Simulation summary

Q: What does PBEsol on r2SCAN+rVV10 geometries give for free-standing rs-MgO(110) (bulk space group Fm-3m, thickness of 10 cation layers) (2×2 in-plane cell, uptake of 1 H2O per face per 50 Å²) (remark: not checked against measurements)?
A: The energy relative to the bulk rock salt (Fm-3m) phase and free H2O at 0 K is 245.8 meV per cation.